Compound, System, Theory, Remark, Result
amorphous SiO₂ with 4.1 OH per 100 Å² of surface, "HfCl4 adsorbed on a full inhibitor layer of tris(dimethylamino)(methyl)silane (bound by SiMe(NMe2)3 + H* → SiC5H15N2* + C2H7N; 1.4 per nm²), less one molecule per cell,, 1.45 nm² cell", r2SCAN+rVV10, one patch of a glass that a learned potential made; the slab has a lower form, minimum interatomic distance between Cl of the adsorbed molecule and H of the substrate surface 2.32 Å; minimum interatomic distance between Hf of the adsorbed molecule and O of the substrate surface 2.33 Å; height of the precursor Hf atom above the topmost heavy atom of the undisturbed layer -1.6 Å; Bader charge of the adsorbate -0.05 e
amorphous Si₃N₄ with surface densities of 4.3 NH₂ and 4.3 NH per nm², "HfCl4 adsorbed on a full inhibitor layer of butanoic acid (bound by nPrCOOH + NH2* → C4H7O2* + NH3; 4.3 per nm²), less one molecule per cell,, 1.16 nm² cell", r2SCAN+rVV10, one patch of a glass that a learned potential made; the slab has a lower form, "minimum interatomic distance between Cl of the adsorbed molecule and H of the substrate surface 2.31 Å; minimum interatomic distance between Hf of the adsorbed molecule and N of the substrate surface 2.42 Å; closest Hf···O contact, Hf of the molecule to O of an inhibitor 2.21 Å; height of the precursor Hf atom above the topmost heavy atom of the undisturbed layer -2.2 Å; Bader charge of the adsorbate -0.09 e"